Simulation summary

Crystal & Space group & System & Theory & Remark & Result \\
\hline
P$_{4}$Se$_{3}$ (tetraphosphorus triselenide) & R$\bar{3}$m & - & r2SCAN+D3(BJ) & - & mass density 4.327 g/cc; ⟨d$_{NN}$⟩ 2.464 angstrom; unit cell dimension a 3.535 angstrom; unit-cell parameter c 76.77 angstrom; first-shell ⟨d⟩ at the P site 2.485 angstrom \\
CsNpAgS3 & Cmcm & +3.6% biaxial strain in the (001) plane & HSE06 & - & maximum local spin moment 2.939 μB \\
Co2Cu5Ni5 & C2/m & - & PBEsol & - & volume per atom 10.8 A^3/atom \\
CuS$_{2}$C$_{2}$O$_{6}$H$_{6}$ & P$\bar{1}$ & - & r2SCAN+D3(BJ) & doubtful & hole effective mass (harmonic mean over directions) 3.880 m0 \\
C8O4Se2 & Pca21 & - & HSE06+D3(BJ) & doubtful: it includes the strain energy of another functional's geometry & enthalpy of formation 0.02 eV atom⁻¹ \\
Cd$_{3}$Zn$_{3}$S$_{2}$Se$_{4}$ & P3m1 & - & SCAN0 & - & calculated smallest valence-to-conduction band gap at the same k-point 2.839 eV \\
palladium carbide (Pd$_{2}$C) & I4/mcm & - & PBEsol & - & calculated energy gap 0.00 eV \\
Ga$_{5}$Al$_{2}$P$_{4}$Sb$_{3}$ & R3m & (10$\bar{1}$0) in-plane biaxial strain of -2.4% & PET-OMAD-S (machine-learned potential) & - & strain energy 10.51 meV atom⁻¹; direction-averaged in-plane stress σ$_{ip}$ (positive for tension) -2.992 GPa \\